According to r2SCAN ΔSCF on r2SCAN+rVV10 geometries, a surface O atom (bonded to Si, and to Si of the adsorbate; level with the adsorbate-free surface's top heavy atom) beside the adsorbed product of the step O-SiH(NMe2)2* + H → O-SiH(NMe2)(NMeCH2)* + H2 (earlier: SiH(NMe2)3 binds at O-H and loses NMe2 as HNMe2) on (101) face of alpha-cristobalite SiO2 carrying 4.9 hydroxyls per square nanometre as single silanols (surface concentration Γ = 0.61 nm⁻²) (remark: its lab check passed, but had no case like this; the product may have lower forms) has an O 1s BE (vs. E_vac of the adsorbate-free surface, one-point calibration to experiment) of 537.60 eV, an O 1s core-level shift with respect to the substrate line of -0.38 eV, an initial-state term of ΔE_B(O 1s) relative to the substrate line of -0.26 eV and a final-state term of ΔE_B(O 1s) relative to the substrate peak of -0.12 eV. According to r2SCAN ΔSCF on r2SCAN+rVV10 geometries, a surface O atom (bonded to H and 2 Hf, and to Hf of the adsorbate; 0.2 Å above the adsorbate-free surface's top heavy atom) beside the adsorbed product of the step O-Hf(NEtMe)3* + H2O → O-Hf(NEtMe)2(OH)* + HNEtMe (earlier: Hf(NEtMe)4 binds at O-H and loses NEtMe as HNEtMe) on hydroxylated (001) surface of monoclinic HfO2 with 7.6 bridging OH groups per nm² (surface concentration Γ = 0.95 nm⁻²) (remark: its lab check passed, but had no case like this; the product may have lower forms) has an O 1s BE (vs. E_vac of the adsorbate-free surface, one-point calibration to experiment) of 537.34 eV, an O 1s core-level shift with respect to the substrate line of 2.04 eV, an initial-state term of ΔE_B(O 1s) relative to the substrate line of 1.10 eV and a final-state term of ΔE_B(O 1s) relative to the substrate peak of 0.94 eV. According to PBEsol ΔSCF on r2SCAN+rVV10 geometries, a surface O atom (bonded to H and Al, and to B of the adsorbate; 0.6 Å below the adsorbate-free surface's top heavy atom) beside intact adsorbed BMe3 on amorphous Al2O3 surface at a coverage of 7.2 OH per nm² (surface concentration Γ = 0.90 nm⁻²) (remark: its lab check passed, but had no case like this; one small patch, and a learned potential made the glass; the surface is metastable, as it has a lower form) has an O 1s BE (vs. E_vac of the adsorbate-free surface, one-point calibration to experiment) of 537.36 eV and an O 1s core-level shift with respect to the substrate line of 1.32 eV.